Calculated properties

Within GGA-PBEsol, CdSiP2 (I-42d) is found to have a shear modulus of a randomly oriented polycrystal of 40.4 GPa, an effective isotropic Young modulus Y of 104 GPa, an isotropic Poisson's ratio of 0.290, an elastic constant C<sub>11</sub> of 124 GPa, an elastic constant C<sub>12</sub> of 61.2 GPa and an elastic constant C<sub>13</sub> of 66.9 GPa.